Computed values

Crystal & System & Theory & Remark & Result \\
\hline
bilayer of a-Al$_{2}$O$_{3}$ on top of a-InGaZnO$_{4}$ & O vacancy (charge 0; 3.9 Å into the amorphous InGaZnO4 from the interface; nearest its centre are Ga at 1.4 Å, Zn at 1.8 Å and Ga at 2.1 Å) in a stack & PBEsol on HSE06 geometries & atoms' shifts narrowly missed their lab check; one small model of the interface; includes a wider rearrangement of the stack & initial-state Ga 2p binding-energy shift caused by the defect (one atom 1.4 Å from the defect's centre) -0.06 eV; initial-state Zn 2p binding-energy shift caused by the defect (one atom 1.8 Å from the defect's centre) 0.08 eV; initial-state Ga 2p binding-energy shift caused by the defect (one atom 2.1 Å from the defect's centre) 0.07 eV; initial-state O 1s binding-energy shift caused by the defect (one atom 2.4 Å from the defect's centre) 0.24 eV; initial-state O 1s binding-energy shift caused by the defect (one atom 2.6 Å from the defect's centre) -0.05 eV; initial-state O 1s binding-energy shift caused by the defect (one atom 2.7 Å from the defect's centre) 0.32 eV \\
SiO2 on the polar faces of GaN & Ga dangling bond (backed by three N) with Si in place of the Ga (charge +2; 1.3 Å into the GaN from the interface at the Ga face (0001) of GaN; nearest its centre are Si at 0.0 Å, N at 1.7 Å and N at 1.7 Å) in a stack & PBEsol on HSE06 geometries & atoms' shifts narrowly missed their lab check; one small model of the interface & initial-state Ga 2p binding-energy shift caused by the defect (one atom 3.2 Å from the defect's centre, the highest in value of 3 sorts there) 1.16 eV; initial-state Ga 2p binding-energy shift caused by the defect (one atom 3.3 Å from the defect's centre) 1.11 eV; initial-state Ga 2p binding-energy shift caused by the defect (one atom 3.4 Å from the defect's centre) 1.03 eV; initial-state O 1s binding-energy shift caused by the defect (one atom 3.5 Å from the defect's centre) 1.17 eV; initial-state N 1s binding-energy shift caused by the defect (one atom 3.6 Å from the defect's centre, the lower in value of 2 sorts there) 0.82 eV; initial-state N 1s binding-energy shift caused by the defect (one atom 3.6 Å from the defect's centre, the higher in value of 2 sorts there) 0.88 eV \\
pseudomorphic Al$_{0.25}$Ga$_{0.75}$N layer on a GaN(0001) substrate & N vacancy (charge +1; 6.2 Å into the GaN from the interface at the N face (000-1) of GaN; nearest its centre are Ga at 2.0 Å, Ga at 2.0 Å and Ga at 2.0 Å) in a stack & PBEsol on HSE06 geometries & atoms' shifts narrowly missed their lab check; one small model of the interface; the alloy is an ordered stand-in & initial-state Ga 2p binding-energy shift caused by the defect (mean over 3 atoms 2.0 Å from the defect's centre, the lower in value of 2 sorts there) 0.90 eV; initial-state Ga 2p binding-energy shift caused by the defect (one atom 2.0 Å from the defect's centre, the higher in value of 2 sorts there) 0.97 eV; initial-state N 1s binding-energy shift caused by the defect (mean over 10 atoms 3.2 Å from the defect's centre, the lower in value of 2 sorts there) 0.46 eV; initial-state N 1s binding-energy shift caused by the defect (mean over 2 atoms 3.2 Å from the defect's centre, the higher in value of 2 sorts there) 0.51 eV; initial-state Ga 2p binding-energy shift caused by the defect (one atom 3.2 Å from the defect's centre) 0.33 eV \\